Relaxed structures from a DFT study of Se on Si's site at the perfect screw dislocation in Si (Fd-3m)

They can include metastable forms and reference structures, such as a clean host or a free molecule. Learned potentials proposed many of the starting structures, and made any amorphous part.

The defect in the dipole's cell (SeSi575, charge +1, net moment 1 μB), relaxed in r2SCAN:
576
Lattice="20.3435 -18.8596 1.9249 19.8426 18.8596 -1.9245 0 0 15.3992" pbc="T T T"
Si 28.891 9.813 -0.953
Si 13.284 8.97 -0.7
Si 26.658 9.069 -0.734
Si 13.278 6.613 -0.633
Si 15.505 9.772 -0.555
Si 24.413 13.01 -0.574
Si 17.762 5.876 -0.463
Si 24.439 5.924 -0.53
Si 19.98 6.683 -0.451
Si 19.974 9.039 -0.493
Si 22.195 9.845 -0.534
Si 15.507 12.129 -0.522
Si 22.191 12.203 -0.483
Si 17.724 12.933 -0.445
Si 17.789 3.522 -0.323
Si 17.706 15.287 -0.312
Si 19.916 16.105 -0.29
Si 13.567 -0.454 0.046
Si 15.731 0.362 -0.033
Si 32.492 0.353 0.011
Si 39.058 0.387 0.005
Si 19.849 18.456 -0.045
Si 5.597 0.442 0.08
Si 24.64 -3.507 0.392
Si 13.502 -2.813 0.357
Si 5.487 2.786 0.357
Si 34.539 3.485 0.407
Si 26.859 -2.698 0.54
Si 28.752 0.566 0.476
Si 11.318 -3.703 0.643
Si 32.323 2.68 0.557
Si 7.718 3.509 0.606
Si 11.306 -6.022 0.719
Si 7.711 5.883 0.7
Si 29.148 -6.666 0.834
Si 30.012 6.671 0.854
Si 30.022 9.03 0.924
Si 9.055 -6.687 1.045
Si 9.925 6.651 1.045
Si 9.927 9.015 0.964
Si 31.369 -5.912 1.183
Si 27.759 6.013 1.178
Si 12.164 9.752 1.187
Si 25.545 9.851 1.237
Si 31.363 -3.539 1.265
Si 12.203 2.678 1.346
Si 27.743 3.697 1.264
Si 14.409 5.844 1.339
Si 25.545 12.215 1.3
Si 6.764 -2.664 1.379
Si 16.631 6.644 1.436
Si 23.321 6.708 1.404
Si 16.628 9 1.386
Si 23.318 9.065 1.373
Si 18.848 9.805 1.431
Si 14.387 12.906 1.394
Si 4.546 -3.487 1.5
Si 33.593 -2.799 1.536
Si 25.562 2.793 1.537
Si 14.424 3.486 1.487
Si 21.102 5.904 1.48
Si 18.842 12.16 1.474
Si 21.059 12.967 1.465
Si 10.284 -0.55 1.601
Si 18.912 2.735 1.635
Si 21.122 3.548 1.612
Si 21.032 15.321 1.606
Si 25.49 0.433 1.845
Si 33.58 -0.459 1.898
Si 16.777 -0.432 1.949
Si 23.326 -0.382 1.918
Si 2.197 0.417 1.906
Si 12.404 0.353 1.88
Si 18.983 0.385 1.896
Si 35.771 0.365 1.949
Si 6.676 -0.339 2.027
Si 19.158 -16.122 2.182
Si 21.37 -15.306 2.202
Si 21.274 -3.541 2.205
Si 16.829 -2.785 2.182
Si 21.348 -12.951 2.332
Si 19.087 -6.7 2.336
Si 21.305 -5.894 2.345
Si 14.618 -3.59 2.287
Si 23.483 -2.723 2.25
Si 35.674 2.71 2.277
Si 4.362 3.574 2.283
Si 16.888 -12.215 2.377
Si 23.566 -12.148 2.406
Si 16.877 -9.858 2.425
Si 23.565 -9.79 2.437
Si 19.099 -9.056 2.38
Si 14.631 -5.945 2.419
Si 14.667 -13.016 2.472
Si 25.789 -6.628 2.509
Si 10.154 -2.774 2.51
Si 12.414 -9.091 2.624
Si 25.785 -8.983 2.573
Si 12.417 -6.743 2.63
Si 28.039 -3.491 2.575
Si 31.152 3.502 2.586
Si 28.026 -5.86 2.696
Si 8.813 2.867 2.653
Si 31.152 5.863 2.708
Si 8.71 0.561 2.93
Si 28.744 0.613 2.935
Si 28.892 9.831 2.903
Si 7.935 -5.867 3.036
Si 11.059 5.848 3.039
Si 32.518 -6.759 3.102
Si 28.898 2.917 3.122
Si 26.659 9.085 3.145
Si 7.947 -3.498 3.155
Si 30.249 -2.76 3.194
Si 11.061 3.482 3.18
Si 13.286 6.626 3.225
Si 26.652 6.732 3.158
Si 13.284 8.985 3.157
Si 24.433 5.937 3.329
Si 15.508 9.774 3.297
Si 22.192 9.838 3.313
Si 15.507 12.13 3.328
Si 24.41 12.998 3.266
Si 34.723 -3.599 3.448
Si 17.756 5.869 3.385
Si 19.976 6.676 3.396
Si 19.971 9.033 3.354
Si 22.189 12.195 3.364
Si 17.724 12.935 3.408
Si 3.398 -2.719 3.483
Si 15.562 2.699 3.471
Si 17.778 3.512 3.523
Si 24.443 3.583 3.453
Si 17.704 15.291 3.541
Si 36.935 -2.788 3.555
Si 22.235 2.77 3.56
Si 19.913 16.106 3.566
Si 26.723 -0.335 3.747
Si 3.241 -0.378 3.822
Si 36.919 -0.437 3.814
Si 15.604 0.356 3.826
Si 22.269 0.42 3.823
Si 19.85 18.455 3.844
Si 13.379 -0.459 3.928
Si 20.086 -0.403 3.852
Si 5.406 0.436 3.898
Si 32.511 0.367 3.879
Si 39.111 0.386 3.852
Si 22.495 -16.094 4.101
Si 18.044 -15.339 4.145
Si 17.947 -3.57 4.123
Si 20.156 -2.754 4.099
Si 30.387 -0.542 4.125
Si 24.629 -3.489 4.236
Si 13.49 -2.804 4.206
Si 5.473 2.795 4.209
Si 18.013 -12.984 4.28
Si 24.687 -12.932 4.333
Si 20.232 -12.178 4.268
Si 20.222 -9.821 4.307
Si 22.444 -9.018 4.348
Si 15.754 -6.726 4.332
Si 22.435 -6.659 4.295
Si 17.972 -5.924 4.255
Si 34.531 3.494 4.259
Si 13.542 -12.236 4.441
Si 15.759 -9.081 4.366
Si 24.657 -5.851 4.389
Si 26.846 -2.665 4.35
Si 32.31 2.69 4.403
Si 26.91 -12.151 4.503
Si 13.54 -9.884 4.504
Si 26.91 -9.797 4.514
Si 11.258 -3.526 4.457
Si 7.658 3.684 4.492
Si 11.266 -5.901 4.555
Si 7.669 6.003 4.566
Si 29.148 -6.689 4.681
Si 30.015 6.665 4.697
Si 29.14 -9.047 4.758
Si 9.93 9.022 4.814
Si 30.019 9.025 4.77
Si 9.051 -6.666 4.903
Si 9.922 6.664 4.891
Si 31.401 -6.025 5.002
Si 27.789 5.924 5.042
Si 31.417 -3.704 5.053
Si 27.784 3.565 5.134
Si 12.163 9.761 5.055
Si 25.53 9.875 5.093
Si 6.774 -2.696 5.199
Si 12.213 2.648 5.225
Si 14.409 5.831 5.192
Si 16.629 8.997 5.237
Si 23.312 9.069 5.226
Si 25.531 12.228 5.158
Si 14.389 12.906 5.247
Si 4.553 -3.504 5.339
Si 14.433 3.468 5.345
Si 21.094 5.908 5.332
Si 16.632 6.638 5.289
Si 23.31 6.713 5.257
Si 18.851 9.803 5.281
Si 18.848 12.16 5.323
Si 21.067 12.969 5.315
Si 33.6 -2.814 5.372
Si 25.564 2.8 5.381
Si 8.69 0.532 5.451
Si 18.902 2.737 5.483
Si 21.112 3.554 5.462
Si 21.044 15.326 5.453
Si 33.67 -0.457 5.705
Si 6.571 -0.372 5.732
Si 18.961 0.386 5.728
Si 25.622 0.453 5.656
Si 16.774 -0.434 5.756
Si 23.418 -0.372 5.757
Si 2.208 0.415 5.814
Si 35.835 0.362 5.777
Si 12.301 0.323 5.875
Si 19.175 -16.124 6.031
Si 16.823 -2.785 6.024
Si 21.384 -15.313 6.051
Si 14.613 -3.594 6.133
Si 21.279 -3.533 6.057
Si 23.491 -2.715 6.102
Si 35.683 2.702 6.112
Si 4.36 3.574 6.141
Si 21.357 -12.957 6.182
Si 16.888 -12.209 6.228
Si 19.1 -9.05 6.233
Si 19.09 -6.695 6.19
Si 21.309 -5.888 6.197
Si 14.666 -13.01 6.329
Si 23.575 -12.155 6.257
Si 16.879 -9.853 6.277
Si 23.565 -9.799 6.286
Si 25.782 -6.657 6.35
Si 14.631 -5.948 6.26
Si 12.408 -9.085 6.447
Si 25.791 -9.019 6.416
Si 12.408 -6.729 6.433
Si 27.999 -3.512 6.382
Si 8.821 2.755 6.36
Si 31.125 3.49 6.435
Si 28.007 -5.876 6.532
Si 10.164 -2.883 6.504
Si 30.373 -0.591 6.626
Si 31.136 5.858 6.558
Si 28.889 9.819 6.75
Si 10.266 -0.578 6.78
Si 7.918 -5.862 6.896
Si 30.249 -2.897 6.882
Si 11.042 5.846 6.882
Si 32.516 -6.748 6.978
Si 7.917 -3.497 7.034
Si 28.904 2.79 7.045
Si 11.029 3.478 7.003
Si 26.645 6.737 6.974
Si 13.285 8.967 7.006
Si 26.654 9.083 6.977
Si 13.279 6.611 7.072
Si 15.505 9.77 7.146
Si 24.414 13.009 7.13
Si 17.763 5.876 7.239
Si 24.432 5.935 7.173
Si 19.974 9.039 7.209
Si 22.195 9.845 7.168
Si 15.507 12.128 7.178
Si 22.191 12.202 7.219
Si 34.723 -3.599 7.289
Si 3.418 -2.721 7.327
Si 15.58 2.705 7.332
Si 24.439 3.582 7.299
Si 19.981 6.683 7.252
Si 17.725 12.931 7.256
Si 36.929 -2.787 7.41
Si 22.23 2.77 7.404
Si 17.79 3.522 7.38
Si 17.706 15.286 7.387
Si 19.916 16.104 7.411
Si 32.389 0.324 7.567
Si 22.268 0.418 7.639
Si 13.569 -0.453 7.748
Si 3.378 -0.378 7.686
Si 20.067 -0.403 7.687
Si 26.62 -0.372 7.668
Si 36.878 -0.439 7.686
Si 15.733 0.364 7.671
Si 39.067 0.386 7.715
Si 19.849 18.455 7.663
Si 5.601 0.441 7.783
Si 28.74 0.547 7.838
Si 20.149 -2.753 7.947
Si 22.493 -16.092 7.965
Si 18.049 -15.338 7.988
Si 17.939 -3.565 7.971
Si 18.016 -12.984 8.126
Si 20.234 -12.179 8.114
Si 22.433 -6.665 8.144
Si 17.964 -5.921 8.105
Si 24.626 -3.509 8.081
Si 13.503 -2.812 8.059
Si 5.488 2.786 8.059
Si 34.528 3.471 8.09
Si 24.69 -12.93 8.194
Si 20.223 -9.824 8.155
Si 15.752 -9.081 8.216
Si 22.444 -9.021 8.195
Si 15.745 -6.724 8.183
Si 24.656 -5.866 8.233
Si 26.842 -2.694 8.198
Si 32.308 2.648 8.208
Si 13.526 -12.227 8.29
Si 11.319 -3.701 8.344
Si 7.719 3.509 8.307
Si 26.905 -12.132 8.402
Si 13.524 -9.863 8.351
Si 26.907 -9.782 8.391
Si 11.307 -6.02 8.42
Si 7.711 5.884 8.401
Si 29.143 -6.68 8.522
Si 30.013 6.671 8.549
Si 29.143 -9.042 8.61
Si 30.021 9.03 8.624
Si 9.055 -6.683 8.747
Si 9.926 6.652 8.746
Si 9.926 9.017 8.665
Si 31.37 -5.951 8.856
Si 31.391 -3.587 8.871
Si 27.752 3.675 8.945
Si 27.765 6 8.878
Si 12.16 9.762 8.889
Si 25.545 9.852 8.949
Si 12.203 2.678 9.047
Si 14.409 5.845 9.043
Si 25.546 12.216 9.007
Si 6.765 -2.665 9.08
Si 16.631 6.645 9.138
Si 23.321 6.71 9.111
Si 16.627 9.001 9.088
Si 23.318 9.067 9.077
Si 18.847 9.805 9.133
Si 14.384 12.909 9.092
Si 4.547 -3.488 9.203
Si 33.598 -2.818 9.217
Si 25.561 2.803 9.225
Si 14.424 3.487 9.19
Si 21.102 5.904 9.185
Si 18.841 12.16 9.176
Si 21.058 12.967 9.167
Si 10.285 -0.55 9.302
Si 18.913 2.735 9.339
Si 21.124 3.549 9.319
Si 21.031 15.321 9.307
Si 33.485 -0.473 9.494
Si 25.489 0.444 9.523
Si 23.326 -0.382 9.615
Si 2.197 0.416 9.611
Si 12.404 0.354 9.581
Si 18.983 0.386 9.608
Si 35.708 0.356 9.617
Si 16.777 -0.432 9.656
Si 6.679 -0.34 9.729
Si 19.161 -16.122 9.885
Si 21.372 -15.305 9.904
Si 21.274 -3.541 9.904
Si 16.83 -2.785 9.885
Si 23.484 -2.724 9.947
Si 21.348 -12.95 10.033
Si 19.087 -6.702 10.036
Si 21.305 -5.895 10.045
Si 14.618 -3.59 9.989
Si 35.654 2.699 9.965
Si 4.363 3.576 9.985
Si 16.882 -12.221 10.074
Si 23.568 -12.147 10.107
Si 16.875 -9.863 10.124
Si 23.565 -9.789 10.137
Si 19.097 -9.058 10.08
Si 14.631 -5.945 10.12
Si 14.658 -13.025 10.165
Si 25.787 -6.628 10.205
Si 28.001 -3.498 10.24
Si 10.155 -2.773 10.211
Si 31.155 3.481 10.246
Si 12.413 -9.092 10.325
Si 25.787 -8.984 10.272
Si 12.416 -6.743 10.331
Si 28.719 0.568 10.289
Si 28.03 -5.872 10.388
Si 8.813 2.868 10.353
Si 31.148 5.847 10.4
Si 8.712 0.562 10.632
Si 28.894 9.825 10.605
Si 7.935 -5.867 10.739
Si 11.059 5.85 10.739
Si 32.511 -6.744 10.805
Si 30.259 -2.923 10.791
Si 28.921 2.842 10.782
Si 26.665 9.067 10.85
Si 7.947 -3.498 10.856
Si 11.061 3.484 10.88
Si 13.283 6.634 10.927
Si 26.665 6.707 10.865
Si 13.279 8.997 10.861
Si 24.44 5.931 11.031
Si 15.505 9.779 10.997
Si 22.192 9.838 11.016
Si 15.501 12.136 11.03
Si 24.409 13 10.968
Si 34.718 -3.595 11.144
Si 17.756 5.869 11.086
Si 19.975 6.677 11.098
Si 19.971 9.033 11.056
Si 22.188 12.195 11.065
Si 17.72 12.939 11.108
Si 3.397 -2.718 11.184
Si 15.562 2.697 11.172
Si 17.778 3.512 11.225
Si 24.457 3.576 11.158
Si 17.697 15.295 11.241
Si 36.929 -2.787 11.252
Si 22.246 2.767 11.263
Si 19.908 16.108 11.264
Si 26.768 -0.353 11.385
Si 3.243 -0.378 11.523
Si 36.867 -0.435 11.497
Si 15.602 0.355 11.529
Si 22.295 0.417 11.535
Si 32.524 0.363 11.54
Si 39.077 0.384 11.544
Si 19.835 18.457 11.533
Se 30.317 -0.62 11.558
Si 13.378 -0.46 11.629
Si 20.103 -0.404 11.559
Si 5.408 0.437 11.599
Si 22.496 -16.093 11.803
Si 18.031 -15.347 11.842
Si 17.95 -3.572 11.824
Si 20.161 -2.755 11.802
Si 24.634 -3.489 11.931
Si 13.489 -2.805 11.907
Si 5.474 2.796 11.909
Si 18.005 -12.99 11.978
Si 24.689 -12.93 12.034
Si 20.227 -12.181 11.968
Si 20.22 -9.824 12.007
Si 22.443 -9.018 12.048
Si 15.754 -6.729 12.032
Si 22.437 -6.659 11.995
Si 17.972 -5.927 11.955
Si 26.858 -2.67 12.047
Si 34.508 3.463 11.954
Si 13.537 -12.247 12.136
Si 15.756 -9.087 12.065
Si 24.662 -5.851 12.089
Si 32.26 2.678 12.102
Si 26.911 -12.148 12.203
Si 13.537 -9.892 12.203
Si 26.911 -9.792 12.215
Si 11.258 -3.528 12.158
Si 7.659 3.686 12.192
Si 11.266 -5.903 12.256
Si 7.67 6.006 12.266
Si 29.145 -6.68 12.386
Si 30.021 6.643 12.397
Si 29.141 -9.041 12.459
Si 9.929 9.029 12.516
Si 30.02 9.01 12.469
Si 9.051 -6.67 12.605
Si 9.922 6.67 12.591
Si 31.389 -5.993 12.704
Si 27.811 5.862 12.738
Si 31.411 -3.656 12.774
Si 27.824 3.476 12.848
Si 12.156 9.785 12.755
Si 25.532 9.871 12.79
Si 6.773 -2.696 12.9
Si 12.213 2.648 12.924
Si 14.408 5.832 12.889
Si 16.628 8.999 12.936
Si 23.314 9.065 12.925
Si 25.532 12.225 12.855
Si 4.552 -3.502 13.04
Si 14.431 3.469 13.043
Si 21.097 5.906 13.031
Si 16.63 6.64 12.987
Si 23.315 6.708 12.958
Si 18.849 9.805 12.98
Si 18.845 12.162 13.021
Si 14.384 12.914 12.95
Si 21.065 12.972 13.013
Si 33.605 -2.814 13.078
Si 25.584 2.781 13.083
Si 8.691 0.532 13.151
Si 18.906 2.736 13.182
Si 21.118 3.552 13.162
Si 21.042 15.328 13.151
Si 33.599 -0.467 13.436
Si 6.572 -0.372 13.432
Si 18.967 0.384 13.428
Si 25.718 0.441 13.36
Si 16.777 -0.436 13.454
Si 23.481 -0.375 13.457
Si 2.199 0.416 13.506
Si 35.788 0.358 13.469
Si 12.298 0.323 13.574
Si 19.164 -16.125 13.729
Si 21.377 -15.314 13.749
Si 16.823 -2.787 13.723
Si 14.613 -3.596 13.833
Si 21.29 -3.532 13.758
Si 23.508 -2.717 13.808
Si 35.666 2.698 13.816
Si 4.359 3.575 13.839
Si 21.354 -12.958 13.88
Si 16.875 -12.224 13.928
Si 19.096 -9.056 13.932
Si 19.091 -6.698 13.889
Si 21.312 -5.889 13.897
Si 14.648 -13.03 14.027
Si 23.574 -12.153 13.956
Si 16.872 -9.863 13.976
Si 23.567 -9.796 13.986
Si 14.63 -5.951 13.96
Si 12.407 -9.094 14.147
Si 25.794 -9.012 14.117
Si 12.407 -6.735 14.132
Si 25.788 -6.648 14.054
Si 28.003 -3.487 14.102
Si 8.822 2.755 14.059
Si 28.014 -5.858 14.239
Si 10.163 -2.884 14.203
Si 31.118 3.465 14.17
Si 31.135 5.841 14.266
Si 10.265 -0.578 14.48
Si 7.918 -5.863 14.595
Si 30.247 -2.865 14.628
Si 11.042 5.847 14.58
Si 32.502 -6.716 14.692
Si 7.916 -3.498 14.734
Si 11.029 3.479 14.701
Si 26.655 6.718 14.658
Si 28.919 2.736 14.817
Si 30.455 -0.582 14.908
Si 34.714 -3.593 15.009
Si 3.416 -2.719 15.025
Si 15.579 2.704 15.028
Si 24.452 3.568 15.001
Si 36.924 -2.784 15.112
Si 22.238 2.765 15.101
Si 22.292 0.413 15.329
Si 3.373 -0.376 15.38
Si 20.083 -0.404 15.378
Si 26.678 -0.378 15.424
Si 36.865 -0.435 15.38
Si 20.154 -2.754 15.644
Si 22.49 -16.091 15.662
Si 18.037 -15.343 15.686
Si 17.942 -3.566 15.669
Si 18.01 -12.988 15.825
Si 20.23 -12.182 15.812
Si 22.435 -6.665 15.845
Si 17.965 -5.923 15.803
Si 24.69 -12.929 15.893
Si 20.221 -9.826 15.854
Si 15.751 -9.085 15.916
Si 22.443 -9.022 15.895
Si 15.745 -6.727 15.882
Si 24.658 -5.864 15.938
Si 13.524 -12.237 15.995
Si 26.906 -12.128 16.101
Si 13.523 -9.87 16.051
Si 26.909 -9.777 16.092
Si 29.144 -9.032 16.312
